Computed values

crystal; space group; case; theory; remark; result
VAu3; Pm-3m; on the lattice of VPt3; r²SCAN; doubtful; "shear modulus (Hill average) 46.71 GPa; Young's modulus (Hill average) 133.2 GPa; elastic constant C11 329.1 GPa; elastic constant C12 286.2 GPa; elastic constant C44 78.12 GPa; Poisson's ratio (Hill average) 0.426"
LiSbO3; R-3c; -; r²SCAN; -; "shear modulus (Hill average) 111.0 GPa; Young's modulus (Hill average) 272.4 GPa; elastic constant C11 311.3 GPa; elastic constant C12 83.01 GPa; elastic constant C13 106.5 GPa"